Simulation summary

| crystal | space group | functional | electron band mass [m_0] |
|---|---|---|---|
| Ca₂LuRuO₆ | #14 | DFT (r2SCAN) | 1.10 |